DFT results

r2SCAN+rVV10 predicts that the reaction O-H* + Ta(NMe2)5 → O-Ta(NMe2)4* + HNMe2 (first ligand exchange) on Ge(100) (2×1) dimer surface, one OH and one H per dimer, OH on the same-side atom of successive dimers (1.28 nm² simulation cell) has a new Ta-O bond length in the product of 1.93 Å.
r2SCAN+rVV10 gives the reaction O-H* + TaCl5 → O-TaCl4* + HCl (first ligand exchange) on hydroxylated (0001) slab of hexagonal La<sub>2</sub>O<sub>3</sub> bearing 10.0 OH per square nanometer of surface (1.20 nm² simulation cell) a new Ta-O bond length in the product of 1.74 Å.